{"formula": "zinc blende gallium monoarsenide", "case": "Pd replacing Ga, charge -1, spin 1, about C3v symmetry, nucleus: As with 3 Ga at 2.41 Å and 1 Pd at 2.46 Å, 2.46 Å from the atom with the most spin", "xc": "r²SCAN on HSE06 geometries", "remark": "the ground state is unsure; sensitive to the k-mesh", "arsenic-75 quadrupolar coupling constant C_Q [MHz]": -82.5, "spin density integrated over the atom's Voronoi cell [electrons]": 0.019}